Calculated properties

RuO4 adsorbed on a full inhibitor layer of CF3COOH (bound by CF3COOH → C2O2F3* + ½ H2; 5.6 per nm²), less one molecule per cell, on TiN(100) (clean surface) (1.78 nm² cell) was studied in transition-state theory on optB88-vdW//r2SCAN+rVV10 (remark: not checked against measurements; with estimated vibrations), where its Arrhenius activation energy of molecular desorption (250 °C) equals 3.75 eV, its log10 of the rate constant of molecular desorption in s⁻¹ (150 °C) equals -26.9, its log10 of the rate constant of molecular desorption in s⁻¹ (250 °C) equals -18.4 and its log10 of the rate constant of molecular desorption in s⁻¹ (350 °C) equals -12.6.
Within harmonic transition-state theory on optB88-vdW//rev-vdW-DF2, the reaction Ir(hfac)(CO)2* + O* → Ir(CF3C(O)CC(CF3)O)(CO)2* + OH* on Ir(111) (hfac: hexafluoroacetylacetonate) (remark: the same calculation in rev-vdW-DF2 missed its lab check on barriers) is found to have a log10 of the forward rate constant in s⁻¹ (200 °C, per site at unit coverages) of -2.2, a log10 of the forward rate constant in s⁻¹ (300 °C, per site at unit coverages) of 0.5, a log10 of the forward rate constant in s⁻¹ (400 °C, per site at unit coverages) of 2.4 and a log10 of the backward rate constant in s⁻¹ (300 °C, per site at unit coverages) of 2.4.
OH adsorbed on Mo(110) already carrying 5.3 Br adatoms per square nanometre (1.12 nm² cell) was studied in optB88-vdW//rev-vdW-DF2 (remark: the same calculation in rev-vdW-DF2 missed its lab check on clean surfaces), where its formation energy (against H2O(g) and H2(g)) equals -1.10 eV and its change in adsorption energy from the clean surface (positive if weaker) equals 0.36 eV.
gaseous Hf(NH2)⁺ (cation of: amidohafnium) was studied in ωB97M-V//ωB97X-D3(BJ) (remark: spin-contaminated), where its ground-state spin multiplicity equals 1.
a 3-atom Pt cluster on graphene (lowest form found, unreacted with the surface) was studied in PBEsol (remark: the same calculation in r2SCAN+rVV10 missed its lab check), where its binding energy per atom against isolated adatoms (positive if bound) equals 1.35 eV, its energy to detach one atom as an isolated adatom equals 2.74 eV and its energy per atom relative to the bulk metal equals 2.95 eV.
Within ωB97X-D3(BJ), gaseous ZnEt2(py)⁺ (doublet, cation of: diethyl(pyridine)zinc) is found to have a highest Hirshfeld spin population on one ethyl ligand of 0.72 and a Hirshfeld spin population on the pyridine ligand of 0.01.
Within r2SCAN ΔSCF, an In atom (neighbours O at 2.12, 2.13, 2.15, 2.18, 2.29 and 2.31 Å; nearest metal In at 3.11 Å; 2.67 Å from the defect) at interstitial H (charge +1; as a hydroxyl; nearest metals In at 2.6 Å, In at 2.7 Å, In at 2.8 Å, Ga at 3.0 Å and In at 3.2 Å) in amorphous In-Ga-Zn oxide (In:Ga:Zn = 10:1:1) (remark: not checked against measurements; a learned potential made the glass; without the cell's charged background, about 0.2 eV higher per unit of positive charge) is found to have a core-level In 3d binding-energy shift (relative to its element's mean in the defect-free film) of -0.03 eV.
Within r2SCAN, an O atom (bonded to 3 Ga; 3.47 Å from the defect) at interstitial H (charge -1; as a hydroxyl; nearest metals Ga at 2.4 Å, Ga at 2.4 Å, Zn at 2.9 Å, Ga at 2.9 Å and Ga at 3.3 Å) in amorphous Ga-Zn-O with Ga:Zn = 5:1 (remark: not checked against measurements; a learned potential made the glass; metals trap two of the electrons, and in HSE06 such forms are almost never as stable as charge +1; without the cell's charged background, about 0.2 eV higher per unit of positive charge; with the core hole its sign may differ) is found to have an initial-state O 1s binding-energy shift (relative to its element's mean in the defect-free film) of -0.01 eV and an initial-state O 1s binding-energy shift (relative to the same atom without the defect) of -0.01 eV.
SiH3 adsorbed on Rh(111) already carrying 9.9 Si adatoms per square nanometre (1.01 nm² cell) was studied in RPBE//rev-vdW-DF2 (remark: the same calculation in rev-vdW-DF2 missed its lab check on clean surfaces), where its formation energy (against SiH4(g) and H2(g)) equals -0.42 eV.
Nb at a substitutional site in diamond-cubic Ge (with the pure elements as reservoirs) was studied in r2SCAN with HSE06 band edges (remark: an unsure finite-size correction; not checked against measurements), where its formation energy with Fermi level in mid gap equals 3.08 eV and its most stable charge with Fermi level in mid gap equals 0.00 e.
A free-standing 1.18 nm thick (001) film of NbAs in I41md (8 atomic layers, unlike faces with the top one Nb-terminated, with 8.3 F atoms/nm² adsorbed in an ordered layer on the top face) was studied in RPBE on rescaled r2SCAN geometries, where its density of states at the Fermi level (per atom of the conductor) equals 0.525 states/(eV atom).
Within HSE06, H at an interstitial site complexed with F at an interstitial site in monoclinic HfO2 in P2_1/c (net spin 1 μB at charge -1 and 0 μB at charge -2, in a metastable form at charge -1) (remark: one charge is never the lowest (negative U); the pair isn't bound at some charges) is found to have a transition level above valence band (-1/-2) of 2.77 eV and a transition level below conduction band (-1/-2) of 2.95 eV.
Within transition-state theory on ωB97M-V//PBE0-D3(BJ) with Lindemann falloff, the gas-phase reaction Ir(acac)3 → Ir(acac)2(CH3) + CH3C(O)CHCO (acac: acetylacetonate) (remark: this method missed its lab check on main-group rates; a bond opens before this saddle, over an unknown barrier) is found to have a log10 of an upper bound on the rate constant in s⁻¹ (300 °C, in 100 Pa of N2) of -19.8.
The reaction [C7H5O]* + Hf(NMe2)4 → NMe2* + [C7H5O]Hf(NMe2)3* (Hf(NMe2)4 = tetrakis(dimethylamido)hafnium) at a full inhibitor layer of benzaldehyde (bound by benzaldehyde → C7H5O* + ½ H2; 2.5 per nm²), less one molecule per cell, on bare (0001) face of ruthenium (1.57 nm² cell, gas at 10 Pa) was studied in transition-state theory on rev-vdW-DF2//r2SCAN+rVV10 (remark: not checked against measurements; from a constrained structure, not a true saddle; the product can fall back, so it assumes a further step that takes 1 s; the true top may be higher; with estimated vibrations), where its log10 of the net rate per site in s⁻¹, ignoring competing reactions (150 °C) equals 0.3, its log10 of the net rate per site in s⁻¹, ignoring competing reactions (250 °C) equals -3.6 and its log10 of the net rate per site in s⁻¹, ignoring competing reactions (350 °C) equals -6.2.
Zn on Ni's site in NiSi in Pnma was studied in PBEsol (remark: not checked against measurements), where its formation energy relative to that of Zn's most stable site (extreme Ni-rich limit, where a native defect costs no energy) equals 2.99 eV, its formation energy relative to that of Zn's most stable site (extreme Si-rich limit, where a native defect costs no energy) equals 0.00 eV and its formation energy relative to that of Zn's most stable site (chemical potentials midway between their two extremes) equals 0.92 eV.
Within RPBE, diffusion of the Al vacancy along the coincidence interface of Al3Sc(111) with O-terminated α-quartz SiO2(0001) (matched at 3:4 surface cells, rotated by 30°, SiO2 strained by 1.7% and 1.7%) (remark: the same calculation in r2SCAN missed its lab check; an idealized interface; a lower structure may exist) is found to have a segregation energy from the same defect in bulk Al3Sc (negative if bound) of -1.70 eV.